{"formula": "melt-quenched amorphous Ta-La-O (cation ratio Ta:La = 80:20)", "xc": "r2SCAN+rVV10", "remark": "a learned potential made the glass", "density [g/cm³]": 7.502, "Young's modulus [GPa]": 90.3, "mean coordination of the cations": 6.11, "mean bond length [Å]": 2.105, "formation energy [eV/atom]": -3.19}
{"formula": "melt-quenched amorphous Ge₅Si₂Se₃", "xc": "r2SCAN meta-GGA", "remark": "a learned potential made the glass", "static dielectric constant": 16.8}
{"formula": "melt-quenched amorphous Si₃₃.₄Al₄.₆O₃₉.₁N₂₃", "xc": "r2SCAN meta-GGA", "remark": "a learned potential made the glass", "static dielectric constant": 6.06}
{"formula": "melt-quenched amorphous C:H (49 at.% H, 2.033 g/cc)", "xc": "r2SCAN+rVV10", "remark": "a learned potential made the glass", "Young's modulus [GPa]": 192, "mean coordination": 3.65, "mean bond length [Å]": 1.502, "formation energy [eV/atom]": 0.129, "pressure [GPa]": 17}
{"formula": "melt-quenched amorphous germanium silicon boron oxide (Ge₀.₅Si₀.₂₇B₀.₂₃O₁.₈₈₅)", "xc": "r2SCAN+rVV10", "remark": "a learned potential made the glass", "density [g/cm³]": 2.986, "Young's modulus [GPa]": 42.6, "mean coordination of the cations": 3.77, "mean bond length [Å]": 1.644, "formation energy [eV/atom]": -2.22}
{"formula": "melt-quenched amorphous (Ti₀.₆Zr₀.₃₃Te₀.₀₇)O₂", "xc": "r2SCAN meta-GGA", "remark": "a learned potential made the glass", "static dielectric constant": 24.7}
{"formula": "melt-quenched amorphous Se-S-Ge-P (31 at.% S, 22 at.% Ge and 15 at.% P, balance Se)", "xc": "r2SCAN meta-GGA", "remark": "a learned potential made the glass", "static dielectric constant": 7.42}
{"formula": "amorphous Al41Mg27Hf18Si14 oxide", "xc": "r2SCAN with HSE06's shift", "remark": "a learned potential made the glass", "calculated Tauc gap [eV]": 5.98, "refractive index at 633 nm": 1.726}
{"formula": "melt-quenched amorphous Te-Sb-Si-Ge (22 at.% Sb, 19 at.% Si and 12 at.% Ge, balance Te)", "xc": "r2SCAN with HSE06's shift", "remark": "a learned potential made the glass; this method failed a lab check: Tauc gap, between like materials", "calculated Tauc gap [eV]": 0.664}
{"formula": "melt-quenched amorphous La₁₅.₇Hf₁₃.₃Zr₁₁.₃O₃₄.₁N₂₅.₇", "xc": "r2SCAN+rVV10", "remark": "a learned potential made the glass", "density [g/cm³]": 7.079, "Young's modulus [GPa]": 111, "mean coordination of the cations": 5.88, "mean bond length [Å]": 2.292, "formation energy [eV/atom]": -2.79}
{"formula": "melt-quenched amorphous aluminum titanium lanthanum oxide (Al₀.₅₅Ti₀.₂₉La₀.₁₆O₁.₆₄₅)", "xc": "r2SCAN+rVV10", "remark": "a learned potential made the glass", "density [g/cm³]": 3.986, "Young's modulus [GPa]": 113, "mean coordination of the cations": 5.19, "mean bond length [Å]": 2.008, "formation energy [eV/atom]": -3.35}
{"formula": "melt-quenched amorphous Si₂₄.₄Zr₆.₅Ca₃.₈Al₃.₄O₄₄.₆N₁₇.₃", "xc": "r2SCAN+rVV10", "remark": "a learned potential made the glass", "density [g/cm³]": 3.120, "Young's modulus [GPa]": 105, "mean coordination of the cations": 4.52, "mean bond length [Å]": 1.884, "formation energy [eV/atom]": -2.55}
{"formula": "a-Ta-Si-W (26 at.% Si and 6 at.% W, balance Ta)", "xc": "r2SCAN meta-GGA", "remark": "a learned potential made the glass", "density [g/cm³]": 13.86, "mean coordination": 12.2, "mean bond length [Å]": 2.898, "formation energy [eV/atom]": -0.178}
{"formula": "melt-quenched amorphous hafnium titanium tantalum oxide (Hf₀.₅₂Ti₀.₃₇Ta₀.₁₁O₂.₀₅₅)", "xc": "r2SCAN with HSE06's shift", "remark": "a learned potential made the glass", "calculated Tauc gap [eV]": 4.24, "refractive index at 633 nm": 2.206}
{"formula": "melt-quenched amorphous yttrium tantalum titanium oxide (Y₀.₃₉Ta₀.₃₆Ti₀.₂₅O₁.₉₈₅)", "xc": "r2SCAN with HSE06's shift", "remark": "a learned potential made the glass", "calculated Tauc gap [eV]": 4.60, "refractive index at 633 nm": 2.125}
{"formula": "amorphous Al41Hf22Sc21Si16 oxide", "xc": "r2SCAN with HSE06's shift", "remark": "a learned potential made the glass", "calculated Tauc gap [eV]": 5.88, "refractive index at 633 nm": 1.824}
{"formula": "melt-quenched amorphous aluminum titanium oxide (Al₀.₆₂Ti₀.₃₈O₁.₆₉)", "xc": "r2SCAN+rVV10", "remark": "a learned potential made the glass", "density [g/cm³]": 3.569, "Young's modulus [GPa]": 153, "mean coordination of the cations": 5.10, "mean bond length [Å]": 1.876, "formation energy [eV/atom]": -3.25}
{"formula": "melt-quenched amorphous hafnium niobium lanthanum oxide (Hf₀.₅₃Nb₀.₂₅La₀.₂₂O₂.₀₁₅)", "xc": "r2SCAN+rVV10", "remark": "a learned potential made the glass", "density [g/cm³]": 7.389, "Young's modulus [GPa]": 117, "mean coordination of the cations": 6.45, "mean bond length [Å]": 2.180, "formation energy [eV/atom]": -3.52}
{"formula": "melt-quenched amorphous Se-Ge-Sb-Te (22 at.% Ge, 22 at.% Sb and 22 at.% Te, balance Se)", "xc": "r2SCAN with HSE06's shift", "remark": "a learned potential made the glass; this method failed a lab check: Tauc gap, between like materials", "calculated Tauc gap [eV]": 0.883}
{"formula": "melt-quenched amorphous Ge-Sb-Se-S (28 at.% Sb, 23 at.% Se and 16 at.% S, balance Ge)", "xc": "r2SCAN+rVV10", "remark": "a learned potential made the glass", "density [g/cm³]": 4.824, "Young's modulus [GPa]": 29.9, "mean coordination": 3.00, "mean bond length [Å]": 2.556, "formation energy [eV/atom]": -0.0652}
{"formula": "melt-quenched amorphous zirconium aluminum tantalum oxide (Zr₀.₃₇Al₀.₃₄Ta₀.₂₉O₁.₉₇₅)", "xc": "r2SCAN+rVV10", "remark": "a learned potential made the glass", "density [g/cm³]": 5.744, "Young's modulus [GPa]": 126, "mean coordination of the cations": 5.65, "mean bond length [Å]": 2.003, "formation energy [eV/atom]": -3.30}
{"formula": "amorphous Sb45Ge21Te26Se8", "xc": "r2SCAN with HSE06's shift", "remark": "a learned potential made the glass; this method failed a lab check: Tauc gap, between like materials", "calculated Tauc gap [eV]": 0.219}
{"formula": "melt-quenched amorphous S-Ge-As-Te (36 at.% Ge, 19 at.% As and 6.3 at.% Te, balance S)", "xc": "HSE06 hybrid DFT", "remark": "a learned potential made the glass", "calculated gap without tail states [eV]": 1.90}
{"formula": "amorphous Al79Nb13Ta8 oxide", "xc": "r2SCAN with HSE06's shift", "remark": "a learned potential made the glass", "calculated Tauc gap [eV]": 4.80, "refractive index at 633 nm": 1.798}